## epsilon-tetramanganese nitride
MACE-MPA-0 (machine-learned potential) results
lowest optical-branch frequency at the BZ center (negative for an imaginary mode): 118.2 cm⁻¹

## GeSiC (No. 44)
hybrid DFT (HSE06) results
lowest optical-branch frequency at the BZ center (negative for an imaginary mode): 133.5 cm⁻¹

## NSe2O (No. 2)
r²SCAN+D3(BJ) results
lowest optical-branch frequency at the BZ center (negative for an imaginary mode): 38.75 cm⁻¹

## Y2CN2O2 (No. 164), cell parameters taken from Lu2CN2O2
DFT (r2SCAN) results
lowest optical-branch frequency at the BZ center (negative for an imaginary mode): 117.5 cm⁻¹
ε_∞ (isotropic average): 3.869
isotropically averaged refractive index n(λ → ∞): 1.967
n_e − n_o: 0.278

## AuCs5I4 (No. 139)
DFT (PBEsol) results
lowest optical-branch frequency at the BZ center (negative for an imaginary mode): 10.93 cm⁻¹
ε_∞ (isotropic average): 3.026
isotropically averaged refractive index n(λ → ∞): 1.740
n_e − n_o: -0.001

## Hf2YN3 (No. 164), +2% [0001] uniaxial strain
hybrid DFT (HSE06) results
lowest optical-branch frequency at the BZ center (negative for an imaginary mode): 99.76 cm⁻¹

## In6As5N (P31m), +1% biaxial strain in the (10-10) plane, other dimensions held
CHGNet 0.3.0+D3(BJ) (machine-learned potential) results
lowest optical-branch frequency at the BZ center (negative for an imaginary mode): 11.12 cm⁻¹

## GaCu2Ge3 (No. 115)
DFT (PBEsol) results
lowest optical-branch frequency at the BZ center (negative for an imaginary mode): 23.87 cm⁻¹
ab-plane electron-phonon resistivity at 300 K: 13.18 μΩ·cm
phonon-induced electrical resistivity in the c direction at 300 K: 12.39 μΩ·cm
electron-phonon coupling constant λ: 0.646
mean free path of electrons at 300 K: 7.563 nm

## WNb (No. 227)
DFT (r2SCAN) results
lowest optical-branch frequency at the BZ center (negative for an imaginary mode): 171.1 cm⁻¹

## B2 CoFe (Pm-3m), -3% biaxial strain in the (111) plane, other dimensions held
DFT (r2SCAN) results
lowest optical-branch frequency at the BZ center (negative for an imaginary mode): 290.9 cm⁻¹

## GaCuTa4 (No. 97)
PET-OMat-S (machine-learned potential) results
lowest optical-branch frequency at the BZ center (negative for an imaginary mode): 76.01 cm⁻¹

## wurtzite magnesium telluride (No. 186)
WC results
lowest optical-branch frequency at the BZ center (negative for an imaginary mode): 35.90 cm⁻¹

## PdSe2I6 (No. 2), pressurized to 4 GPa
rev-vdW-DF2 results
lowest optical-branch frequency at the BZ center (negative for an imaginary mode): 35.90 cm⁻¹

## GeSi8C (No. 160), +1.5% equibiaxial strain in (10-10)
DFT (r2SCAN) results
lowest optical-branch frequency at the BZ center (negative for an imaginary mode): 76.50 cm⁻¹

## B2 RhMn, +0.8% equibiaxial strain in (110)
HSEsol results
lowest optical-branch frequency at the BZ center (negative for an imaginary mode): 227.2 cm⁻¹

## TaHfO4 (No. 109), cell parameters taken from HfVO4
DFT (r2SCAN) results
lowest optical-branch frequency at the BZ center (negative for an imaginary mode): -127.6 cm⁻¹